First-principles data

## Sr₂VTaO₆ (space group P4/mmm, tetragonal)
PET-OMat-S (machine-learned potential) results
lowest zone-center optical phonon frequency (negative if imaginary): -95.11 cm⁻¹